First-principles data

compound & space group & functional & remark & magnetic moment [μB/atom] \\
\hline
orthorhombic CuGeO3 & Pmma & r2SCAN meta-GGA & - & 0.0 \\
Ti3AuSb5 & P-1, triclinic & r²SCAN+rVV10 & the magnetic order is undecided & 0.0 \\
PaNi2Ir3 & P6/mmm, hexagonal & r2SCAN meta-GGA & - & 0.0 \\
Ca4SnO5 & Pmm2, orthorhombic & r2SCAN meta-GGA & - & 0.0 \\
NiPd6Sn & Fm-3m, cubic & DFT (PBEsol) & - & 0.1 \\
Ba2WPN5 & Pmc2_1, orthorhombic & r2SCAN meta-GGA & - & 0.0 \\
Y2ZnAs2Se & I4/mmm & r²SCAN+rVV10 & - & 0.0 \\
InTaO & C2/m, monoclinic & r2SCAN meta-GGA & - & 0.0 \\